First-principles data

Within r²SCAN, Ru₂MgLa₂ (C2/c) is found to have an E_f of -0.22 eV/atom.
thiourea (CH4N2S) (Pnma) was studied in r2SCAN+rVV10, where its magnetic moment equals 0.00 Bohr magnetons per atom.
ZrScSb (I4/mmm) (nonmagnetic calculation) was studied in r²SCAN, where its E_f equals -0.84 eV/atom.
Within r2SCAN, against HSE06's band edges, Ru on Pd's site in vysotskite (PdS) (P42/m) is found to have a donor level below the CBM of 0.23 eV and a depth ΔE of the deepest defect level from the closer of E_c and E_v of 0.23 eV.